| Compound | Symmetry | Functional | Minimum vertical band gap from one-shot GW with spin-orbit coupling [eV] | Computed ΔE_g (direct minus fundamental, SOC-corrected G0W0) [eV] |
|---|---|---|---|---|
| LiAlSe₂ (lithium aluminum diselenide) | Pna2₁ | G0W0 from r2SCAN (with r2SCAN's spin-orbit coupling added) | 4.91 | 0.00 |
| GaInAg₂Te₄ | I4̄ | G0W0 from r2SCAN (with r2SCAN's spin-orbit coupling added) | 0.93 | 0.00 |
| Lu₂O₂Se (lutetium oxyselenide) | P3̄m1 | G0W0 from r2SCAN (with r2SCAN's spin-orbit coupling added) | 3.57 | 0.09 |
| sapphire (aluminum(III) oxide) | - | G0W0 from r2SCAN | 9.70 | 0.00 |